First-principles data

DFT-r2SCAN gives FeNi$_5$Ir$_6$ (space group Immm) a magnitude of the Fe spin magnetic moment with spin-orbit coupling of 3.04 μB and a net spin moment μ$_S$ from a spin-orbit calculation of 1.95 μB per formula unit. DFT-r2SCAN gives Ag2Sc2GeO6 (space group C2/m) a B$_0$ of 102 GPa. r2SCAN+U gives Ni(VO)$_2$(PO$_4$)$_2$ (space group P2$_1$/c) an O 2p PDOS per atom integrated over occupied states of 5.0 and an occupied O 2p band center relative to the valence band maximum of -4.14 eV. DFT-r2SCAN gives ThCr2Si2-type SmNi2As2 an As 4p PDOS per atom integrated over occupied states of 3.7 and an arsenic 4p band centre (filled states only, Fermi level at zero) of -4.79 eV. DFT-r2SCAN predicts that SrMg$_2$InGe (space group I4mm) has a formation enthalpy of -0.5 eV per atom. r2SCAN+rVV10 predicts that Ba4IrSe (space group C2/m) has a CIELAB lightness L* of 55, a CIELAB a* of 2, a b* of -2 and a C* of 3. DFT-r2SCAN predicts that YTiIr$_2$ (space group Fm$\bar{3}$m) has a mean Bader basin volume V$_{Bader}$ of Y of 12.4 Å³, a mean Bader basin volume V$_{Bader}$ of Ti of 10.1 Å³ and a mean Bader basin volume V$_{Bader}$ of Ir of 23.5 Å³. r2SCAN+rVV10 gives SrSnI4 (space group C2/m) a main component V$_{zz}$ of the EFG tensor at Sr of 1.10 ×10²¹ V/m², an EFG asymmetry parameter η at the Sr site of 0.48, a Sr quadrupolar coupling constant C$_Q$ (absolute value) of 8.09 MHz, a highest nuclear quadrupole resonance frequency of strontium of 1.32 MHz, a main component V$_{zz}$ of the EFG tensor at Sn of 0.97 ×10²¹ V/m² and an EFG asymmetry parameter η at the Sn site of 0.45. DFT-r2SCAN gives Pt5SiSb (space group P4/mmm) an average net Bader charge per Pt atom of -0.54 e, an average net Bader charge per Si atom of 1.73 e and an average net Bader charge per Sb atom of 0.97 e. DFT-r2SCAN predicts that TiNbV (space group P4/nmm) has a CIELAB lightness L* of 79, a CIELAB a* of 3, a b* of 3 and a C* of 5. DFT-r2SCAN gives K$_3$Tl(SeO$_4$)$_2$ (space group P$\bar{3}$m1) an electron density-of-states effective mass of 0.58 m₀, an effective density of states in the conduction band at 300 K of 1.1e+19 cm⁻³, an energy difference between the first and second conduction bands of 1.34 eV, a hole effective mass of 3.6 m₀, a hole density-of-states effective mass of 5.4 m₀ and a N$_V$ (300 K) of 3.1e+20 cm⁻³. r2SCAN+rVV10 predicts that Au$_2$In$_2$Se$_3$S (space group C2) has a calculated minimum direct band gap with spin-orbit coupling of 1.62 eV.